* wurtzite AlN with Ca on 2.08% of the cation sites and O on 2.08% of the anion sites, stress-free, one quasi-random Al47CaN47O cell: DFT-HSE06 piezoelectrically stiffened longitudinal sound velocity along the c axis 10.95 km/s
* diamond-cubic Ge [Fd-3m], Sn on Ge's site next to interstitial H, net spin 1 μB at charge 0 and 0 μB at charge -1: DD-r2SCAN (remark: one charge is never the lowest (negative U); such values missed their lab check) photon energy of vertical emission on electron capture at charge 0, if radiative 0.38 eV, vertical photoionisation energy for electron release from charge state -1 0.57 eV, vertical transition energy for radiative hole capture, initial charge state -1 0.14 eV, optical ionization energy (vertical) for hole detrapping from charge 0 0.33 eV
* gas-phase reaction La(thd)3 → La(thd)2 + thd, thd: 2,2,6,6-tetramethyl-3,5-heptanedionato: a collision-limit estimate on PBE0-D3(BJ) (remark: not checked against measurements; the functionals disagree widely) log10 of the upper limit to the high-pressure-limit rate constant (s⁻¹) at 200 °C -32.5, log10 of the upper limit to the high-pressure-limit rate constant (s⁻¹) at 300 °C -22.9, log10 of the upper limit to the high-pressure-limit rate constant (s⁻¹) at 400 °C -16.2
* H_i in a-In-Zn-O (In:Zn = 1:5), 150-atom model no. 4, E_F = E_CBM, chemical potential from ½H2: DFT-r2SCAN (remark: a learned potential made the glass; not checked against measurements) formation energy of the energetically most favourable site, charge +1 -1.30 eV, minimum E_form over sites (q = -1, non-hydride structures omitted at q = -1) 0.83 eV
* gaseous SnF2Br, name: bromodifluorotin: binary-encounter-Bethe (BEB) theory on Hartree-Fock orbitals with an ωB97M-V threshold (remark: not checked against measurements) maximum total electron ionization cross section σ_max 8.41 Å², electron energy at the ionization cross section maximum 80 eV
* free-standing (011) slab of polar orthorhombic (Pca21) Hf0.5Zr0.5O2 with 8 cation layers, 1×2 slab, polar along c, layer-by-layer Hf/Zr ordering, each 75 Å² cell carrying 3 added OH⁻ on its positive face and as many H⁺ on its negative face: LDA on r2SCAN+rVV10 geometries (remark: not checked against measurements; includes the effect of the field from its faces' net charge; it may have no barrier to the lower form; only metastable) slab energy in excess of the bulk crystal and free H2O at 0 K, divided by the total area of both surfaces 1.041 J/m2, total energy referenced to the bulk monoclinic (P21/c) crystal and isolated H2O molecules at T = 0 K 347.8 meV per cation
* diamond cubic Si [Fd-3m], interstitial C next to interstitial O, charge 0, Cs symmetry, local vibrational mode: the highest of 5: DFT-r2SCAN mode kinetic energy fraction on the defect C 0.85, greater of the fractional contributions to the mode kinetic energy from the 2 Si neighbours 1.78 Å away from the C of the defect 0.07, squared amplitude of the normalized mass-weighted eigenvector on a Si atom 1.76 Å from the defect C 0.03, lesser of the fractional contributions to the mode kinetic energy from the 2 Si neighbours 1.78 Å away from the C of the defect 0.03, vibration angle of the defect's C atom from a ⟨111⟩ direction 15 °
* fluorine incorporated in place of oxygen in an amorphous oxide of In, Ga and Zn in the atomic ratio 1:1:2, in place of an O atom that was bonded to Zn at 1.92 and 1.95 Å and In at 2.11 Å, Fermi level at the bottom of the conduction band, with 1/2 F2 and 1/2 O2 as references: DFT-HSE06 (remark: a learned potential made the glass; not checked against measurements; one site in one model; includes a lasting rearrangement of the glass) ΔE_f (charge -1) -0.37 eV
* TiSi [Pnma], 0.2 at.% excess Ti: RPBE + transition-state theory with r2SCAN vibrations (remark: the same calculation in r2SCAN missed its lab check on diffusion in compounds; leaves out a mechanism that could be faster; a lower path may exist) activation energy for net-transport (not tracer) diffusion of Si along the b axis at 300 °C 1.26 eV, lg D of Si parallel to b at 100 °C, mass-transport diffusivity rather than tracer diffusivity, D in cm² s⁻¹ -20.2, lg D of Si parallel to b at 300 °C, mass-transport diffusivity rather than tracer diffusivity, D in cm² s⁻¹ -14.2, lg D of Si parallel to b at 400 °C, mass-transport diffusivity rather than tracer diffusivity, D in cm² s⁻¹ -12.6
* beta-gallia [C2/m, No. 12], nitrogen replacing oxygen (N(O)), 3-coordinate O site, mean O–Ga bond length 1.87 Å, spin-only moments 1 μB (charge 0) and 0 μB (charge -1), charge -1 in a higher-lying local minimum: HISS (remark: the host also self-traps holes; such barriers missed their lab check, and real ones can be far lower) classical barrier for hole capture at charge state -1 (configuration-coordinate diagram) 1.54 eV, Marcus barrier for hole capture in charge state -1 1.33 eV
* amorphous oxide with a metal composition of In:Ga:Zn = 10:1:1, In atom (bonded to 5 O; 3.99 Å from the defect) at an O vacancy holding two H (charge 0; as two H on metals; the missing O was bonded to 2 In, 1 Ga and 1 Zn; nearest metals Ga at 2.2 Å, Zn at 2.2 Å, In at 2.2 Å, In at 2.3 Å and In at 3.6 Å): DFT-r2SCAN (remark: such values missed their lab check, which had only other elements; a learned potential made the glass) ¹¹⁵In quadrupolar coupling constant C_Q -332 MHz, EFG asymmetry parameter η 0.75
* amorphous oxide with a metal composition of In:Ga:Zn = 1:2:1, Zn atom (bonded to 4 O; 3.49 Å from the defect) at an O vacancy holding two H (charge 0; as two H on metals; the missing O was bonded to 1 In, 2 Ga and 1 Zn; nearest metals Ga at 1.8 Å, Ga at 2.1 Å, In at 2.1 Å, Zn at 2.6 Å and Zn at 3.6 Å): LAK on r2SCAN geometries (remark: such values missed their lab check; a learned potential made the glass) ⁶⁷Zn NMR quadrupolar coupling parameter C_Q -22.1 MHz
* the reaction AlCl* → Al* + Cl* on Al-terminated Al3Ti(110): RPBE//rev-vdW-DF2 (remark: this method puts whole depositions too far uphill) ΔE_rxn (species adsorbed separately) 0.33 eV
* Kr–Ta pair (neutral atoms, isolated), minimum-energy electronic state among those found: scalar-relativistic r2SCAN E_HOMO at R = 2.4 Å -2.90 eV, E_HOMO at R = 2.6 Å -4.00 eV, E_HOMO at R = 2.8 Å -4.13 eV, E_HOMO at R = 3 Å -4.26 eV, E_HOMO at R = 3.25 Å -4.40 eV, E_HOMO at R = 3.5 Å -4.51 eV
* clean Ru(0001) surface, reaction HfCpCl3 → Hf(C5H5)Cl2* + Cl* (HfCpCl3 = trichloro(cyclopentadienyl)hafnium) at a full inhibitor layer of butanethiol (bound by BuSH → C4H9S* + ½ H2; 5.7 per nm²), less one molecule per cell,, cell footprint 1.57 nm², gas pressure set to 10 Pa: transition-state theory on rev-vdW-DF2//r2SCAN+rVV10 (remark: not checked against measurements; from a constrained structure, not a true saddle; the inhibitors move aside, over an unknown barrier; the product can fall back, so it assumes a further step that takes 1 s; the top may be a constrained point on the way into the layer; with estimated vibrations) lg(r_net / s⁻¹) per site, competing pathways excluded, T = 150 °C -18.2, lg(r_net / s⁻¹) per site, competing pathways excluded, T = 250 °C -17.5, lg(r_net / s⁻¹) per site, competing pathways excluded, T = 350 °C -17.0
* the gas-phase dissociation RuCpEt(CO)⁻ (rearranged) → RuEt(CO)⁻ + Cp: ωB97M-V//ωB97X-D3(BJ) (remark: not checked against measurements; a ground state's spin is unsure) dissociation energy at 0 K 4.11 eV